First-principles data

LDA predicts that Mo4Te3 (space group R-3m) has a DOS within ~0.2 eV of EF of 0.742 states/eV per atom. RPBE predicts that a two-dimensional crystal of Ga2In2SSe3 (both in-plane lattice constants changed by -0.75%) (remark: doubtful) has a mh* (harmonic average over directions) of 2.596 m_0. PET-OMat-S+D3(BJ) (machine-learned potential) gives Li2N2Zr (space group P-3m1) (uniaxially strained by -1.5% along [11-20]) an average volume per atom of 9.7 Å^3/atom. revPBE+D3(BJ) gives GeN8Si3Sn2 (space group Pm) (+0.75% isotropic strain within the (001) plane) a theoretical minimum direct energy gap of 2.233 eV. SevenNet-l3i5 (machine-learned potential) gives CdHg4S5 (space group Imm2) a formation enthalpy of -0.24 eV atom⁻¹. When ZrO2 (cubic fluorite, Fm-3m) at ambient pressure is measured, the band gap is 5.8 eV (indirect). HSE06@PBE predicts that cubic ZrO2 (space group Fm-3m) (at 6 GPa) has a theoretical E_gap of 5.40 eV. PBEsol gives Al5CaHfSb5 (space group Cm) (+1% biaxial (010) strain at constant perpendicular cell length) a theoretical E_gap of 0.00 eV. SevenNet-0 (machine-learned potential) predicts that In2GaAlS6 (space group P-6m2) has a lowest zone-center optical phonon frequency (negative if imaginary) of -66.12 1/cm.